Compound  Case  Method  Remark  Attractive force drawing F back to the surface after 48.78 fs [eV/Å]  Attractive force drawing F back to the surface after 57.78 fs [eV/Å]
amorphous HfO2 with 6.7 OH per nm², then modified (added HF: 0.8 per nm²)  recoil ejection of F from the surface, kick along the outward normal to the F atom, which has 1 F-Hf bond to the surface and lies 0.48 Å below the highest atom, 1.19 nm² cell at 0 K, one trajectory after a recoil of 8.904 eV  r2SCAN molecular dynamics  the fragment may still share charge with the slab where its flight was stopped; a learned potential made the glass  0.71  0.43